DFT results

Within DFT (r2SCAN), Ca2LaBiO6 (space group No. 148) is found to have a nearest-neighbour bond length d(Bi–O) of 2.11 angstrom, a nearest-neighbour bond length d(Ca–O) of 2.32 angstrom and a nearest-neighbour bond length d(La–O) of 2.40 angstrom.

La2CoCuGa (space group No. 11) was studied in DFT (r2SCAN), where its density of states at the Fermi energy equals 0.81 per eV per atom.

Na5TlSn3 (space group P21/c) was studied in DFT (r2SCAN), where its Tl 6s PDOS per atom integrated over occupied states equals 1.7, its occupied Tl 6s band centre relative to the VBM equals -5.73 eV, its Tl 6p PDOS per atom integrated over occupied states equals 2.2, its occupied Tl 6p band centre relative to the VBM equals -1.55 eV, its Sn 5s PDOS per atom integrated over occupied states equals 1.6 and its occupied Sn 5s band centre relative to the VBM equals -6.63 eV.

Within DFT (r2SCAN), SrMgCuZn2 (space group No. 44) is found to have a bulk elastic modulus of 50 GPa.

Within r²SCAN+rVV10, K5Ti2S6 (space group No. 15) is found to have a mean Bader atomic volume of potassium of 22.7 Å³, a mean Bader atomic volume of titanium of 10.8 Å³ and a mean Bader atomic volume of sulfur of 40.4 Å³.

KTlAgCl3 (space group No. 11) was studied in r²SCAN+rVV10, where its nearest-neighbour bond length d(Ag–Cl) equals 2.54 angstrom, its nearest-neighbour bond length d(Tl–Cl) equals 3.04 angstrom and its nearest-neighbour bond length d(K–Cl) equals 3.06 angstrom.

Rb3CaMn2F9 (space group No. 164) was studied in r²SCAN+U, where its formation energy equals -3.27 eV per atom.

La3Rh2(CN)2N (space group No. 139) was studied in DFT (r2SCAN), where its CIE L* equals 64, its a* coordinate in CIELAB color space equals -2, its b* equals -5 and its metric chroma C*_ab equals 5.

RhPtAl (space group No. 107) was studied in DFT (r2SCAN), where its real part ε_1 of the complex permittivity for 633 nm light equals -4.8 and its ε_2 at 633 nm equals 15.

Ba2Ag6ZnGa (space group No. 166) was studied in DFT (r2SCAN), where its modulus of the gallium nuclear quadrupole coupling e²Qq/h equals 17.2 MHz and its highest nuclear quadrupole resonance frequency of gallium equals 8.58 MHz.

Within DFT (r2SCAN), RaAmO3 (space group R-3c) is found to have an average Bader charge of Ra of 1.61 e, an average Bader charge of Am of 2.27 e and an average Bader charge of O of -1.29 e.

BaZnMn2F8 (space group No. 10) was studied in r²SCAN+U, where its F 2p PDOS per atom integrated over occupied states equals 5.8 and its occupied F 2p band centre relative to the VBM equals -3.83 eV.

C11H10N2O4 (space group No. 2) was studied in r²SCAN+rVV10, where its electron effective mass at 18° from the a axis equals 2.3 mₑ, its electron m* at 8° relative to [11−1] equals 5.1 mₑ and its electron m* at 13° relative to [1−1−1] equals 46 mₑ.

La2Pd15Ag2 (space group No. 166) was studied in DFT (r2SCAN), where its first-neighbor distance r(Pd–Pd) equals 2.63 angstrom, its first-neighbor distance r(Ag–Ag) equals 2.67 angstrom and its nearest-neighbour bond length d(La–Pd) equals 3.18 angstrom.

KRaBiO4 (space group No. 107) was studied in DFT (r2SCAN), where its K 3p PDOS per atom integrated over occupied states equals 6.0, its occupied K 3p band centre relative to the VBM equals -11.81 eV, its Bi 6s PDOS per atom integrated over occupied states equals 1.0, its occupied Bi 6s band centre relative to the VBM equals -8.38 eV, its Bi 6p PDOS per atom integrated over occupied states equals 1.1 and its occupied Bi 6p band centre relative to the VBM equals -3.48 eV.

Mg4Ag3Ga2 (space group C2/m) was studied in DFT (r2SCAN), where its Ag 4d PDOS per atom integrated over occupied states equals 9.8, its centre of gravity of the occupied Ag 4d states with respect to the Fermi energy equals -5.41 eV, its Ga 4s PDOS per atom integrated over occupied states equals 1.6, its centre of gravity of the occupied Ga 4s states with respect to the Fermi energy equals -6.32 eV, its Ga 4p PDOS per atom integrated over occupied states equals 3.4 and its centre of gravity of the occupied Ga 4p states with respect to the Fermi energy equals -2.81 eV.

Within r²SCAN shifted to the HSE06 gap, K3Mg2PaO6 (space group No. 12) is found to have a direct absorption onset at α = 1 μm⁻¹ of 5.63 eV, a theoretical absorption edge offset above E_g of 0.38 eV, a direct absorption onset at α = 10 μm⁻¹ of 6.62 eV, an absorption coefficient at 589 nm from direct transitions of 0.00 per μm and an ideal PCE at 0.5 μm absorber thickness (direct transitions only) of 0.0 %.

Within r²SCAN+U, Rb2Cu3CoF12 (space group No. 12) is found to have a formation energy of -2.22 eV per atom.

Ni4AuZn5 (space group No. 123) was studied in DFT (r2SCAN), where its volume equals 12.4 Å3/atom.

Within r²SCAN + SOC, KInS2 (space group R-3m) is found to have a valence-band spin splitting of 0.00 meV, a valence-band spin-splitting strength α_v of 0.00 eV Å, a conduction-electron spin splitting of 0.00 meV and a coefficient α of the linear-in-k spin splitting in the conduction band of 0.00 eV Å.

Within DFT (r2SCAN), ZrRhSn (space group No. 190) is found to have a Sn 5p PDOS per atom integrated over occupied states of 2.9 and a centre of gravity of the occupied Sn 5p states with respect to the Fermi energy of -3.42 eV.

Zr2WZn (space group No. 123) was studied in DFT (r2SCAN), where its Zr 4d PDOS per atom integrated over occupied states equals 3.3, its centre of gravity of the occupied Zr 4d states with respect to the Fermi energy equals -1.71 eV, its W 5d PDOS per atom integrated over occupied states equals 5.1, its centre of gravity of the occupied W 5d states with respect to the Fermi energy equals -1.53 eV, its Zn 3d PDOS per atom integrated over occupied states equals 9.9 and its centre of gravity of the occupied Zn 3d states with respect to the Fermi energy equals -7.11 eV.

Zr2Pd2Cu2InAl (space group P-4m2) was studied in DFT (r2SCAN), where its palladium electric field gradient (V_zz) equals 2.52 ×10²¹ V/m², its asymmetry parameter of the electric field gradient at Pd equals 0.65, its modulus of the palladium nuclear quadrupole coupling e²Qq/h equals 40.2 MHz, its highest nuclear quadrupole resonance frequency of palladium equals 11.3 MHz, its copper electric field gradient (V_zz) equals 1.01 ×10²¹ V/m² and its asymmetry parameter of the electric field gradient at Cu equals 0.52.

Within r²SCAN+rVV10, Rb3GeCl7 (space group No. 127) is found to have a theoretical smallest direct band-gap energy E_g,dir of 2.60 eV.